* HfTi4N4 (I4/m, No. 87), Bi-on-Ti substitution, 1 in 16: OFR2 (remark: doubtful: it includes the strain energy of another functional's geometry) substitution energy 7.88 eV
* CsRbLiDyBr6 (Pmmm, No. 47): DFT-PBEsol largest spin moment on one atom 4.800 μB
* TiTaSb (I4/mmm), (001) surface, 14.3 Å film: DFT-HSE06 density of states within about 0.2 eV of the Fermi level 0.514 states/eV per atom
* Pd2CuIn (I4/mmm, No. 139): optB88-vdW density of states within about 0.2 eV of the Fermi level 0.246 states/eV per atom, mean Fermi velocity 10.25 10⁵ m/s
* AlSnO3 (P-31m): vdW-DF3-opt2 calculated band gap 2.02 eV
* ZrNbRu2 (P4/mmm, No. 123), neutral Ru on the Zr site, 32-atom cell, from the pure elements: DFT-PBEsol formation energy 0.99 eV
* TiPt (P4/mmm, No. 123): DFT-PBEsol formation energy -0.93 eV per atom
* Ti3Pt2NiSi3 (Imm2, No. 44): DFT-PBEsol elastic Debye temperature 422.0 K
* NaBeAs (P63/mmc, No. 194), neutral As self-interstitial, 54-atom cell, from the pure elements: r²SCAN+D3(BJ) (remark: doubtful: it includes the strain energy of another functional's geometry) formation energy 1.64 eV
* La3Pt3InSn2 (Amm2, No. 38): HSE12s calculated band gap 0.00 eV
* Si5C (P2/m), neutral Si vacancy (site 1 of 5), 24-atom cell, Si-rich: PET-OMAD-S (machine-learned potential) formation energy 1.73 eV
* Zr4CrZn3 (P4/mmm, No. 123): DFT (LDA) density of states within about 0.2 eV of the Fermi level 0.753 states/eV per atom
* wurtsalt ZnZrN2 (P3m1), Si substituting for N (6-fold site), 1 in 18: DFT-HSE06 calculated widest gap near the Fermi level 0.966 eV, calculated gap between filled and empty levels 0.966 eV, net spin moment of the cell 1 μB, largest spin moment on one atom 0.281 μB
* AuSb2F12 (P-1, No. 2): r²SCAN+D3(BJ) volume 14.1 Å³ per atom
* TaVMo (P4/nmm, No. 129), (100) face, 4.7 Å film: r²SCAN+SOC calculated band gap 0.00 eV
* Hf5NbRu6 (Immm, No. 71), (001) face, 13.6 Å film: DFT-PBEsol calculated band gap 0.00 eV